r²SCAN+SOC run on In₃AlGa₂P₅Bi (No. 8) (remark: doubtful: it includes the strain energy of another functional's geometry) finished: In₃Al₃P₅Bi–In₃Ga₃P₅Bi mixing energy (Cm endmembers as reference) = -10.56 meV per atom